DFT results

Pt2 Se3 Ta1 Te3 (P3m1) by HSE06+D3(BJ) (remark: doubtful: it includes the strain energy of another functional's geometry) -> E_form -0.45 eV per atom
Al2 Co1 Ir2 Mo1 Ti2 (P-4m2) by DFT (PBEsol) -> elastic stiffness constant C13 179.8 GPa, elastic stiffness constant C33 298.6 GPa, elastic stiffness constant C44 116.7 GPa, maximum spin magnetic moment on a single atom 0.481 μB, Poisson's ratio νH in the Hill approximation 0.317, isotropic aggregate VP 5.727 km s⁻¹
Mg2 Se4 Sn1 Zn1 (C2/m) by WC -> E_form -0.86 eV per atom
B1 Mg3 N3 (P4/mmm) by WC -> wavenumber of the lowest-lying optical phonon at the Brillouin zone centre (negative if imaginary) 146.2 cm-1